DFT results

formula & symmetry & case & theory & result \\
\hline
WO3 & Pm-3m & -1% biaxial strain in the (110) plane & DFT (PBEsol) & lowest Γ-point phonon frequency excluding acoustic modes (imaginary reported as negative) -266.6 1/cm \\
Ga5AlN4As2 & P3m1 & +0.75% shear strain between [0001] and [1-100] & DFT (PBEsol) & nearest-neighbor distance averaged over all atoms 2.021 Å; shortest bond length from As to its first coordination sphere 2.331 Å; longest center-to-vertex distance in the As coordination polyhedron 2.491 Å \\
PbReSe4 & P3m1 & under an applied pressure of 1.5 GPa & DFT-LDA & calculated bandgap 0.0 eV \\
C15 ZrZn2 & Fd-3m & at 4 GPa & WC & density of electronic states g(E) within roughly 0.2 eV on either side of the Fermi level 1.261 states/eV per atom \\
LaSc2N3 & P-3m1 & - & MACE-MPA-0 (machine-learned potential) & K_0 166 GPa \\
Ag3Cu4Al3 & P3m1 & +3% isotropic strain within the (0001) plane & r2SCAN meta-GGA & calculated bandgap 0.0 eV \\
TiTaRuPt & Pmmm & - & DFT (PBE) & density of electronic states g(E) within roughly 0.2 eV on either side of the Fermi level 1.008 states/eV per atom; average Fermi velocity 4.177 10⁵ m/s \\
AgAsS2 & R-3m & - & MACE-MPA-0 (machine-learned potential) & Hill shear modulus 21.62 GPa; Young's modulus E in the Hill approximation 58.75 GPa; second-order elastic constant C11 116.7 GPa; second-order elastic constant C12 49.84 GPa; second-order elastic constant C13 53.22 GPa; second-order elastic constant C33 84.63 GPa \\